DFT results

At the DFT-r2SCAN level, G-phase Hf6Co16Ge7 shows an electrons per atom (filled shells, Ge 4p) of 3.2 and a band centre from the Fermi level (filled shells, Ge 4p) of -4.47 eV.
According to DFT-r2SCAN, Pd15Zn4Sb [P4/mmm, #123] has an electrons per atom (filled shells, Pd 4d) of 9.4, a band centre from the Fermi level (filled shells, Pd 4d) of -2.65 eV, an electrons per atom (filled shells, Zn 3d) of 10, a band centre from the Fermi level (filled shells, Zn 3d) of -6.99 eV, an electrons per atom (filled shells, Sb 5s) of 1.6 and a band centre from the Fermi level (filled shells, Sb 5s) of -9.67 eV.
According to DFT-r2SCAN, Ca3Au8Ge3 [C2/m] has an electrons per atom (filled shells, Au 5d) of 9.7, a band centre from the Fermi level (filled shells, Au 5d) of -4.77 eV, an electrons per atom (filled shells, Ge 4s) of 1.7, a band centre from the Fermi level (filled shells, Ge 4s) of -8.70 eV, an electrons per atom (filled shells, Ge 4p) of 3.3 and a band centre from the Fermi level (filled shells, Ge 4p) of -3.60 eV.
According to DFT-r2SCAN, Zr3RhPtAuZn3 [P-6, #174] has an electrons per atom (filled shells, Au 5d) of 9.6, a band centre from the Fermi level (filled shells, Au 5d) of -5.31 eV, an electrons per atom (filled shells, Zn 3d) of 9.9 and a band centre from the Fermi level (filled shells, Zn 3d) of -7.34 eV.
According to DFT-r2SCAN, TiAg2 [P4/nmm, #129] has an electrons per atom (filled shells, Ti 3d) of 2.9, a band centre from the Fermi level (filled shells, Ti 3d) of -1.27 eV, an electrons per atom (filled shells, Ag 4d) of 9.8 and a band centre from the Fermi level (filled shells, Ag 4d) of -4.86 eV.
At the DFT-r2SCAN level, V5Ga2Si [I4/mcm] shows an electrons per atom (filled shells, Si 3p) of 3.1 and a band centre from the Fermi level (filled shells, Si 3p) of -3.57 eV.
According to DFT-r2SCAN, Sc3Ni [Pnma, #62] has an electrons per atom (filled shells, Sc 3d) of 1.9, a band centre from the Fermi level (filled shells, Sc 3d) of -1.30 eV, an electrons per atom (filled shells, Ni 3d) of 8.8 and a band centre from the Fermi level (filled shells, Ni 3d) of -2.30 eV.
According to DFT-r2SCAN, Pd5AuGa6 [Cmmm, #65] has an electrons per atom (filled shells, Ga 4p) of 2.1 and a band centre from the Fermi level (filled shells, Ga 4p) of -4.40 eV.
According to r2SCAN+rVV10, GaSbS3 [P21/c, #14] has an electrons per atom (filled shells, Ga 4s) of 1.0, a band centre from the valence band top (filled shells, Ga 4s) of -7.25 eV, an electrons per atom (filled shells, Ga 4p) of 1.7, an electrons per atom (filled shells, Sb 5s) of 1.8, a band centre from the valence band top (filled shells, Sb 5s) of -7.88 eV and an electrons per atom (filled shells, Sb 5p) of 2.4.
At the DFT-r2SCAN level, AgIn3Sn [Fmmm] shows an electrons per atom (filled shells, Sn 5s) of 1.6, a band centre from the Fermi level (filled shells, Sn 5s) of -6.52 eV, an electrons per atom (filled shells, Sn 5p) of 2.3 and a band centre from the Fermi level (filled shells, Sn 5p) of -3.22 eV.
According to DFT-r2SCAN, Ca3LaZn8 [P3m1, #156] has an electrons per atom (filled shells, La 5d) of 3.3, a band centre from the Fermi level (filled shells, La 5d) of -1.91 eV, an electrons per atom (filled shells, La 4f) of 0.2, a band centre from the Fermi level (filled shells, La 4f) of -1.07 eV, an electrons per atom (filled shells, Zn 3d) of 10 and a band centre from the Fermi level (filled shells, Zn 3d) of -7.36 eV.
According to DFT-r2SCAN, LaCu2Al3 [Cmcm, #63] has an electrons per atom (filled shells, Al 3p) of 2.4 and a band centre from the Fermi level (filled shells, Al 3p) of -3.41 eV.
At the DFT-r2SCAN level, Ba2BiIrO6 [P-1, #2] shows an electrons per atom (filled shells, Ir 5d) of 6.3, a band centre from the valence band top (filled shells, Ir 5d) of -4.38 eV, an electrons per atom (filled shells, O 2p) of 5.0 and a band centre from the valence band top (filled shells, O 2p) of -3.46 eV.
At the DFT-r2SCAN level, Sr2LaCu4O8 [Cmmm] shows an electrons per atom (filled shells, O 2p) of 5.1 and a band centre from the Fermi level (filled shells, O 2p) of -3.27 eV.
According to DFT-r2SCAN, ZrRhPtIn [I-4m2] has an electrons per atom (filled shells, In 5s) of 1.1, a band centre from the Fermi level (filled shells, In 5s) of -6.94 eV, an electrons per atom (filled shells, In 5p) of 2.3 and a band centre from the Fermi level (filled shells, In 5p) of -3.74 eV.
At the r2SCAN+rVV10 level, La2Sc2Sb2P [I4/mmm, #139] shows an electrons per atom (filled shells, La 5d) of 2.2, a band centre from the Fermi level (filled shells, La 5d) of -2.18 eV, an electrons per atom (filled shells, La 4f) of 0.1, a band centre from the Fermi level (filled shells, La 4f) of -1.91 eV, an electrons per atom (filled shells, Sc 3d) of 1.9 and a band centre from the Fermi level (filled shells, Sc 3d) of -2.58 eV.
According to DFT-r2SCAN, Y5Ga2 [C2/c, #15] has an electrons per atom (filled shells, Y 4d) of 1.9, a band centre from the Fermi level (filled shells, Y 4d) of -1.23 eV, an electrons per atom (filled shells, Ga 4s) of 1.2, a band centre from the Fermi level (filled shells, Ga 4s) of -6.18 eV, an electrons per atom (filled shells, Ga 4p) of 2.7 and a band centre from the Fermi level (filled shells, Ga 4p) of -1.49 eV.
According to DFT-r2SCAN, Rh5PdGa4 [P4/mmm] has an electrons per atom (filled shells, Rh 4d) of 8.4, a band centre from the Fermi level (filled shells, Rh 4d) of -2.78 eV, an electrons per atom (filled shells, Pd 4d) of 9.3, a band centre from the Fermi level (filled shells, Pd 4d) of -2.39 eV, an electrons per atom (filled shells, Ga 4s) of 1.0 and a band centre from the Fermi level (filled shells, Ga 4s) of -7.98 eV.
At the DFT-r2SCAN level, Y2CuP2O [C2/m, #12] shows an electrons per atom (filled shells, Y 4d) of 1.7, a band centre from the valence band top (filled shells, Y 4d) of -4.03 eV, an electrons per atom (filled shells, Cu 3d) of 9.7, a band centre from the valence band top (filled shells, Cu 3d) of -3.48 eV, an electrons per atom (filled shells, P 3p) of 3.9 and a band centre from the valence band top (filled shells, P 3p) of -3.48 eV.
According to DFT-r2SCAN, RhBiSb [P21/c, #14] has an electrons per atom (filled shells, Rh 4d) of 8.4, a band centre from the Fermi level (filled shells, Rh 4d) of -2.74 eV, an electrons per atom (filled shells, Bi 6s) of 1.8, a band centre from the Fermi level (filled shells, Bi 6s) of -10.96 eV, an electrons per atom (filled shells, Bi 6p) of 3.1 and a band centre from the Fermi level (filled shells, Bi 6p) of -2.84 eV.
According to r2SCAN+U, Mg4MnO5 [C2/m] has an electrons per atom (filled shells, Mn 3d) of 5.2, a band centre from the valence band top (filled shells, Mn 3d) of -2.63 eV, an electrons per atom (filled shells, O 2p) of 5.5 and a band centre from the valence band top (filled shells, O 2p) of -3.75 eV.
According to DFT-r2SCAN, MgCdO2 [R-3m] has an electrons per atom (filled shells, Cd 4d) of 9.9, a band centre from the valence band top (filled shells, Cd 4d) of -6.65 eV, an electrons per atom (filled shells, O 2p) of 5.4 and a band centre from the valence band top (filled shells, O 2p) of -1.91 eV.
At the r2SCAN+rVV10 level, C14H32MgN10O16 [P-1, #2] shows an electrons per atom (filled shells, C 2p) of 2.3, a band centre from the valence band top (filled shells, C 2p) of -6.35 eV, an electrons per atom (filled shells, O 2p) of 4.9, a band centre from the valence band top (filled shells, O 2p) of -4.07 eV, an electrons per atom (filled shells, N 2p) of 3.4 and a band centre from the valence band top (filled shells, N 2p) of -5.32 eV.
At the DFT-r2SCAN level, YMg2Au4Ga [R-3m] shows an electrons per atom (filled shells, Y 4d) of 2.2, a band centre from the Fermi level (filled shells, Y 4d) of -2.52 eV, an electrons per atom (filled shells, Au 5d) of 9.7, a band centre from the Fermi level (filled shells, Au 5d) of -5.09 eV, an electrons per atom (filled shells, Ga 4s) of 1.5 and a band centre from the Fermi level (filled shells, Ga 4s) of -6.42 eV.